{"compound": "Ta5Nb2C7", "space_group": "R-3m", "system": "V substituting for Ta (site 2 of 3), 6.67% V", "method": "r2SCAN meta-GGA", "electronic DOS in a window of about ±0.4 eV centered on the Fermi energy [states/eV per atom]": 0.334}
{"compound": "Bi₅La₈Si", "space_group": "I4̄", "system": "neutral He interstitial defect, supercell of 28 atoms", "method": "r2SCAN meta-GGA", "electronic DOS in a window of about ±0.4 eV centered on the Fermi energy [states/eV per atom]": 0.836}